DFT results

According to PBEsol, MgPb2SSe2 (space group Immm) ((010)-plane biaxial strain: +2%) has a cell length a of 4.136 Å, a lattice parameter b of 5.938 Å, a c-axis length of 12.68 Å, a calculated density of 6.703 g/cm3, an average nearest-neighbor distance ⟨d_NN⟩ of 2.840 Å and a minimum first-shell distance around Se of 2.775 Å.

According to PBE, Mn3FeNi4 (space group Cmmm) has a cell length a of 5.515 Å, a lattice parameter b of 12.89 Å, a c-axis length of 2.744 Å, a calculated density of 7.753 g/cm3 and an average nearest-neighbor distance ⟨d_NN⟩ of 2.516 Å.

According to rev-vdW-DF2, PbSiSb2 (space group R3m) (P = 4 GPa) has a cell length a of 3.649 Å, a c-axis length of 29.11 Å, a calculated density of 7.105 g/cm3, an average nearest-neighbor distance ⟨d_NN⟩ of 2.675 Å, a minimum first-shell distance around Pb of 3.083 Å and a first-shell Pb bond distance (max.) of 3.394 Å.

According to PBE, α-Zn3P2 (-2% axial strain in the [110] direction) has a cell length a of 8.072 Å, a c-axis length of 11.50 Å, a calculated density of 4.576 g/cm3, an average nearest-neighbor distance ⟨d_NN⟩ of 2.364 Å, a minimum first-shell distance around Zn of 2.335 Å and a first-shell Zn bond distance (max.) of 2.617 Å. In the lab, unstrained Zn3P2 (D5_9, P42/nmc) shows a = 8.089, c = 11.407 Å. In the lab, unstrained Zn3P2 (tetragonal D5_9 type, P42/nmc) shows a density of 4.55 g/cm³.

At the r2SCAN level, TiNbCo6 intermetallic (space group P4/mmm) ((001)-plane biaxial strain: +0.75%) shows a cell length a of 3.601 Å, a c-axis length of 7.077 Å, a calculated density of 8.945 g/cm3, an average nearest-neighbor distance ⟨d_NN⟩ of 2.515 Å, a minimum first-shell distance around Nb of 2.542 Å and a first-shell Nb bond distance (max.) of 2.546 Å.

According to PBE, LiAg2Al (space group P4/mmm) (+0.5% biaxial strain in the (001) plane) has a cell length a of 3.230 Å, a c-axis length of 6.172 Å, a calculated density of 6.438 g/cm3, an average nearest-neighbor distance ⟨d_NN⟩ of 2.753 Å, a minimum first-shell distance around Li of 2.749 Å and a first-shell Li bond distance (max.) of 2.749 Å.

At the PBE+D3(BJ) level, BiSbTe3 (space group R3m) (+0.75% axial strain in the [1-100] direction) shows a cell length a of 4.353 Å, a c-axis length of 29.95 Å, a calculated density of 7.268 g/cm3, an average nearest-neighbor distance ⟨d_NN⟩ of 3.064 Å, a minimum first-shell distance around Sb of 3.014 Å and a first-shell Sb bond distance (max.) of 3.165 Å.

At the PBE level, the copper zinc scandium selenide CuZn2ScSe4 (space group I-42m) ((001)-plane biaxial strain: -2%) shows a cell length a of 5.607 Å, a c-axis length of 12.09 Å, a calculated density of 4.850 g/cm3, an average nearest-neighbor distance ⟨d_NN⟩ of 2.469 Å, a minimum first-shell distance around Zn of 2.475 Å and a first-shell Zn bond distance (max.) of 2.475 Å.

According to PBE, the chromium iron oxide CrFeO3 (space group R3c) has a cell length a of 5.017 Å, a c-axis length of 13.62 Å, a calculated density of 5.230 g/cm3 and an average nearest-neighbor distance ⟨d_NN⟩ of 1.949 Å. In the lab, CrFeO3 (R-3c) shows a density of 5 g/cm³.

According to PBE, the tantalum vanadium boride Ta5VB4 (space group P-3m1) has a cell length a of 3.198 Å and a c-axis length of 30.03 Å.

At the PBE level, Cs2Ge2Cl3Br3 (space group P-4m2) (at 1 GPa) shows a cell length a of 5.424 Å, a c-axis length of 10.82 Å, a calculated density of 3.952 g/cm3, an average nearest-neighbor distance ⟨d_NN⟩ of 2.910 Å, a minimum first-shell distance around Cs of 3.772 Å and a first-shell Cs bond distance (max.) of 3.888 Å.

At the PBE level, Al4C2Si (space group R3m) shows a cell length a of 3.228 Å, a c-axis length of 32.80 Å, a calculated density of 2.693 g/cm3 and an average nearest-neighbor distance ⟨d_NN⟩ of 2.138 Å.

According to r2SCAN, the hafnium titanium oxide HfTiO4 (space group Pc) has a cell length a of 4.836 Å, a lattice parameter b of 5.322 Å, a c-axis length of 4.995 Å, a calculated density of 7.526 g/cm3, an average nearest-neighbor distance ⟨d_NN⟩ of 1.922 Å and a conventional-cell β of 94.78 degrees. Experiment gives HfTiO4 (Pbcn) a density of 7.21 g/cm³.

According to PBEsol, the manganese zinc fluoride Mn3ZnF8 (space group P-42m) (+1.2% axial strain in the [001] direction) has a cell length a of 5.147 Å, a c-axis length of 5.233 Å, a calculated density of 4.577 g/cm3, an average nearest-neighbor distance ⟨d_NN⟩ of 2.061 Å, a minimum first-shell distance around Mn of 2.142 Å and a first-shell Mn bond distance (max.) of 2.367 Å.

At the PBE+U level, the cesium iron aluminum fluoride CsFeAlF6 (space group Imma) shows a cell length a of 7.252 Å, a lattice parameter b of 7.388 Å and a c-axis length of 10.41 Å.

At the PBE level, the strontium zirconium titanium oxide Sr2ZrTiO6 (space group P4/mmm) shows a cell length a of 4.072 Å, a c-axis length of 8.081 Å, a calculated density of 5.084 g/cm3, an average nearest-neighbor distance ⟨d_NN⟩ of 2.156 Å and a shortest distance between titanium and a neighbouring atom of 1.931 Å.

At the PBE level, wurtzite CdSe (space group P63mc) shows a cell length a of 4.388 Å, a c-axis length of 7.160 Å, a calculated density of 5.325 g/cm3 and an average nearest-neighbor distance ⟨d_NN⟩ of 2.685 Å. In experiments on it, a = 4.299, c = 7.01 Å (wurtzite, 298 K) and the density is 5.66 g/cm³ (cadmoselite, wurtzite type, X-ray density).

At the PBE level, Pd14Ni6Bi7 intermetallic (space group R-3) shows a cell length a of 12.12 Å and a c-axis length of 11.06 Å.

According to PBEsol, the lanthanum ruthenium gallium oxide La2RuGaO6 (space group P4/mmm) (P = 3 GPa) has a cell length a of 3.865 Å, a c-axis length of 7.801 Å, a calculated density of 7.759 g/cm3, an average nearest-neighbor distance ⟨d_NN⟩ of 2.087 Å and an average Ga-site bond length (6 nearest neighbors) of 1.927 Å.

At the PBE level, the molybdenum phosphide MoP (space group P-6m2) ((0001)-plane biaxial strain: -2.25%) shows a cell length a of 3.169 Å, a c-axis length of 3.240 Å, a calculated density of 7.478 g/cm3, an average nearest-neighbor distance ⟨d_NN⟩ of 2.444 Å, a minimum first-shell distance around Mo of 2.444 Å and a first-shell Mo bond distance (max.) of 2.444 Å. In experiments on unstrained MoP (P-6m2), the density is 7.34 g/cm³. In experiments on unstrained MoP (hexagonal, P-6m2), a = 3.222, c = 3.191 Å.

According to PBE, Nb4CN3 (space group P3m1) has a cell length a of 3.218 Å, a c-axis length of 11.96 Å, a calculated density of 6.588 g/cm3, an average nearest-neighbor distance ⟨d_NN⟩ of 2.005 Å, a minimum first-shell distance around Nb of 1.977 Å and a first-shell Nb bond distance (max.) of 2.122 Å.

At the PBEsol level, Co2Ni2Cu intermetallic (space group R-3m) ((0001)-plane biaxial strain: -3%) shows a cell length a of 2.379 Å, a c-axis length of 30.96 Å, a calculated density of 9.808 g/cm3, an average nearest-neighbor distance ⟨d_NN⟩ of 2.379 Å, a minimum first-shell distance around Ni of 2.379 Å and a first-shell Ni bond distance (max.) of 2.476 Å.

At the PBEsol level, Hg2STe (space group R3m) shows a cell length a of 4.384 Å, a c-axis length of 21.59 Å, a calculated density of 7.775 g/cm3 and an average nearest-neighbor distance ⟨d_NN⟩ of 2.615 Å.

At the r2SCAN level, the scandium tantalum oxide ScTaO4 (space group Cmc2_1) (P = 10 GPa) shows a cell length a of 3.704 Å, a lattice parameter b of 14.95 Å, a c-axis length of 5.093 Å, a calculated density of 6.828 g/cm3, an average nearest-neighbor distance ⟨d_NN⟩ of 1.933 Å and a minimum first-shell distance around Sc of 2.035 Å.